DFT results

DFT (PBEsol) predicts that In₂Te (space group C2/m, No. 12) has an energy of formation of -0.16 eV per atom. In experiments on In2Te (phase not stated), the formation enthalpy is -19.1 kcal/mol (298 K).